At the r2SCAN+rVV10 level, polar orthorhombic (Pca21) HfO2 with Si on 6.25% of the cation sites (clamped to the polar phase's (111) plane at -1% biaxial strain, in its own lowest orientation, one quasi-random Hf30Si2O64 cell) shows a mean Bader net atomic charge on silicon of 3.31 e, a mean Bader net atomic charge on hafnium of 2.73 e and a mean Bader net atomic charge on oxygen of -1.38 e.